Computed values

Q: What does r2SCAN give for Ni4PtAl5 (space group P4/mmm)?
A: The mass density is 7.650 g/cm³, the ⟨dNN⟩ is 2.499 angstrom, the a-axis lattice constant is 2.900 angstrom, the c-axis length is 14.58 angstrom and the mean bond length between the Pt site and its 12 nearest neighbours is 2.729 angstrom.

Task: estimate the r2SCAN result for Co2InAg3Ru4 (space group Amm2).
Answer: mass density 10.47 g/cm³, ⟨dNN⟩ 2.659 angstrom, a-axis lattice constant 3.985 angstrom, unit-cell parameter b 3.984 angstrom, c-axis length 19.19 angstrom and mean bond length between the Ru site and its 13 nearest neighbours 2.787 angstrom

Q: What does r2SCAN give for RuNi3Ge2Si2 (space group Amm2)?
A: The mass density is 7.897 g/cm³, the ⟨dNN⟩ is 2.364 angstrom, the a-axis lattice constant is 3.090 angstrom, the unit-cell parameter b is 6.706 angstrom, the c-axis length is 9.714 angstrom and the mean bond length between the Ru site and its 6 nearest neighbours is 2.470 angstrom.

Task: estimate the r2SCAN result for Ti2ZrMoC4 (space group C2/m).
Answer: mass density 6.336 g/cm³, ⟨dNN⟩ 2.176 angstrom, a-axis lattice constant 10.36 angstrom, unit-cell parameter b 3.133 angstrom, c-axis length 5.428 angstrom and conventional unit-cell parameter β 100.2 deg

Q: What does r2SCAN give for WV3P4 (space group Pm)?
A: The mass density is 7.001 g/cm³, the ⟨dNN⟩ is 2.357 angstrom, the a-axis lattice constant is 5.544 angstrom, the unit-cell parameter b is 3.210 angstrom, the c-axis length is 6.138 angstrom and the conventional unit-cell parameter β is 90.06 deg.

Q: What does PBEsol give for WCo4Al3 (space group I4/mmm)?
A: The mass density is 8.734 g/cm³, the ⟨dNN⟩ is 2.486 angstrom, the a-axis lattice constant is 4.087 angstrom, the c-axis length is 11.39 angstrom and the mean bond length between the W site and its 8 nearest neighbours is 2.484 angstrom.

Q: What does r2SCAN give for zinc-blende indium antimonide?
A: The mass density is 5.571 g/cm³, the ⟨dNN⟩ is 2.840 angstrom, the a-axis lattice constant is 6.558 angstrom and the shortest distance between indium and a neighbouring atom is 2.840 angstrom.
Experiment gives it a density of 5.8 g/cm³ and a = 6.478 Å (300 K).

Q: What does r2SCAN give for W7Rh6 (space group R-3m)?
A: The mass density is 16.12 g/cm³, the ⟨dNN⟩ is 2.569 angstrom, the a-axis lattice constant is 5.045 angstrom, the c-axis length is 26.70 angstrom and the d_avg (W site to first-shell neighbours) is 2.892 angstrom.

Q: What does r2SCAN give for V2PdAsS4 (space group P312)?
A: The mass density is 5.196 g/cm³, the ⟨dNN⟩ is 2.340 angstrom, the a-axis lattice constant is 5.415 angstrom, the c-axis length is 15.54 angstrom and the mean bond length between the As site and its 2 nearest neighbours is 2.493 angstrom.

Q: What does PBEsol give for La3LuIn4 (space group P4/mmm)?
A: The mass density is 7.779 g/cm³, the ⟨dNN⟩ is 3.287 angstrom, the a-axis lattice constant is 3.771 angstrom, the c-axis length is 15.78 angstrom and the mean bond length between the Lu site and its 8 nearest neighbours is 3.150 angstrom.

Q: What does r²SCAN+D3(BJ) give for NbPt2Se3Te3 (space group P3m1)?
A: The mass density is 8.479 g/cm³, the ⟨dNN⟩ is 2.620 angstrom, the a-axis lattice constant is 3.796 angstrom, the c-axis length is 17.30 angstrom and the mean bond length between the Nb site and its 6 nearest neighbours is 2.739 angstrom.

Q: What does PBEsol give for Mn2NiGa3 (space group P4/mmm)?
A: The mass density is 8.412 g/cm³, the ⟨dNN⟩ is 2.546 angstrom, the a-axis lattice constant is 2.699 angstrom, the c-axis length is 10.24 angstrom and the mean bond length between the Ga site and its 12 nearest neighbours is 2.606 angstrom.

Q: What does PBEsol give for Y2HfN2S2 (space group I4/mmm)?
A: The mass density is 6.322 g/cm³, the ⟨dNN⟩ is 2.357 angstrom, the a-axis lattice constant is 4.121 angstrom, the c-axis length is 13.87 angstrom and the mean bond length between the Y site and its 14 nearest neighbours is 3.002 angstrom.

Task: estimate the r2SCAN result for TiCuB (space group P-3m1).
Answer: mass density 5.847 g/cm³, ⟨dNN⟩ 2.173 angstrom, a-axis lattice constant 2.986 angstrom, c-axis length 8.992 angstrom and mean bond length between the Cu site and its 12 nearest neighbours 2.776 angstrom

Task: estimate the r2SCAN result for TaMoPt8 (space group Cmmm).
Answer: mass density 19.75 g/cm³, ⟨dNN⟩ 2.761 angstrom, a-axis lattice constant 3.916 angstrom, unit-cell parameter b 20.14 angstrom, c-axis length 3.916 angstrom and mean bond length between the Mo site and its 12 nearest neighbours 2.761 angstrom

Task: estimate the rVV10 result for tantalum dioxide (space group R-3m).
Answer: mass density 9.302 g/cm³, ⟨dNN⟩ 2.096 angstrom, a-axis lattice constant 3.088 angstrom, c-axis length 27.62 angstrom and mean bond length between the O site and its 3 nearest neighbours 2.096 angstrom
Experimentally, TaO2 (tetragonal, P42/mnm) has a density of 10 g/cm³ (298 K).

Q: What does r2SCAN give for BaY2FeO6 (space group R-3)?
A: The mass density is 5.232 g/cm³, the ⟨dNN⟩ is 2.088 angstrom, the a-axis lattice constant is 6.012 angstrom, the c-axis length is 14.20 angstrom and the mean bond length between the Y site and its 6 nearest neighbours is 2.293 angstrom.

Task: estimate the r2SCAN result for Ru5Ni2Si4 (space group P3m1).
Answer: mass density 8.510 g/cm³, ⟨dNN⟩ 2.428 angstrom, a-axis lattice constant 3.999 angstrom, c-axis length 10.36 angstrom and d_avg (Si site to first-shell neighbours) 2.584 angstrom

Q: What does r2SCAN give for In2NAs (space group P3m1)?
A: The mass density is 5.934 g/cm³, the ⟨dNN⟩ is 2.380 angstrom, the a-axis lattice constant is 3.578 angstrom, the c-axis length is 16.08 angstrom and the d_avg (As site to first-shell neighbours) is 3.267 angstrom.

Q: What does PBEsol give for ScHf4Fe5 (space group P4/mmm)?
A: The mass density is 11.71 g/cm³, the ⟨dNN⟩ is 2.648 angstrom, the a-axis lattice constant is 3.088 angstrom, the c-axis length is 15.44 angstrom and the mean bond length between the Hf site and its 8 nearest neighbours is 2.665 angstrom.

Task: estimate the r2SCAN result for Au3Ag4Cu2Sb3 (space group P3m1).
Answer: mass density 10.93 g/cm³, ⟨dNN⟩ 2.777 angstrom, a-axis lattice constant 3.171 angstrom, c-axis length 26.43 angstrom and mean bond length between the Sb site and its 12 nearest neighbours 3.069 angstrom

Q: What does HSE06 give for NaAgZn2F6 (space group P4/mmm)?
A: The mass density is 4.779 g/cm³, the ⟨dNN⟩ is 2.177 angstrom, the a-axis lattice constant is 4.025 angstrom, the c-axis length is 8.056 angstrom and the mean bond length between the Na site and its 12 nearest neighbours is 2.833 angstrom.

Task: estimate the PBEsol result for Co5Ni3Mn2 (space group Amm2).
Answer: mass density 9.423 g/cm³, ⟨dNN⟩ 2.416 angstrom, a-axis lattice constant 3.943 angstrom, unit-cell parameter b 2.431 angstrom, c-axis length 21.34 angstrom and mean bond length between the Mn site and its 12 nearest neighbours 2.433 angstrom

Q: What does r2SCAN give for Pd7Tl (space group Fm-3m)?
A: The mass density is 12.55 g/cm³, the ⟨dNN⟩ is 2.811 angstrom, the a-axis lattice constant is 7.951 angstrom and the mean bond length between the Tl site and its 12 nearest neighbours is 2.811 angstrom.

Task: estimate the HSE06+D3 result for ZnSnO2 (space group Imma).
Answer: mass density 5.301 g/cm³, ⟨dNN⟩ 2.054 angstrom, a-axis lattice constant 5.441 angstrom, unit-cell parameter b 5.525 angstrom, c-axis length 9.007 angstrom and mean bond length between the Zn site and its 4 nearest neighbours 2.005 angstrom

Task: estimate the r2SCAN result for Sc4Al3Ge (space group Pmm2).
Answer: mass density 3.373 g/cm³, ⟨dNN⟩ 2.725 angstrom, a-axis lattice constant 3.949 angstrom, unit-cell parameter b 3.981 angstrom, c-axis length 10.44 angstrom and mean bond length between the Al site and its 9 nearest neighbours 2.859 angstrom

Task: estimate the r2SCAN result for W4GaGeC2 (space group P-6m2).
Answer: mass density 14.03 g/cm³, ⟨dNN⟩ 2.273 angstrom, a-axis lattice constant 3.122 angstrom, c-axis length 12.64 angstrom and mean bond length between the W site and its 3 nearest neighbours 2.130 angstrom

Q: What does r2SCAN give for Au2Ag6Bi (space group Immm) (at 1.5 GPa)?
A: The mass density is 12.45 g/cm³, the ⟨dNN⟩ is 2.845 angstrom, the min. Bi–1NN distance is 3.019 angstrom and the relative volume change is -1.484 %.

Q: What does r2SCAN give for SrY2S3 (space group P-3m1) (P-3m1 order with 17% unlike pairs)?
A: The mass density is 4.367 g/cm³, the ⟨dNN⟩ is 2.819 angstrom, the a-axis lattice constant is 4.014 angstrom and the c-axis length is 19.70 angstrom.

Q: What does r2SCAN give for Cd2Hg2SeTe3 (space group P3m1)?
A: The mass density is 6.648 g/cm³, the ⟨dNN⟩ is 2.777 angstrom, the a-axis lattice constant is 4.579 angstrom, the c-axis length is 14.96 angstrom and the mean bond length between the Hg site and its 4 nearest neighbours is 2.806 angstrom.

Q: What does PBEsol give for TiNi3 (space group I4/mmm)?
A: The mass density is 8.214 g/cm³, the ⟨dNN⟩ is 2.509 angstrom, the a-axis lattice constant is 3.548 angstrom, the c-axis length is 7.193 angstrom and the mean bond length between the Ti site and its 12 nearest neighbours is 2.520 angstrom.

Q: What does r2SCAN give for GeRhF6 (space group R-3)?
A: The mass density is 4.915 g/cm³, the ⟨dNN⟩ is 1.854 angstrom, the a-axis lattice constant is 4.971 angstrom, the c-axis length is 13.71 angstrom and the mean bond length between the Ge site and its 6 nearest neighbours is 1.815 angstrom.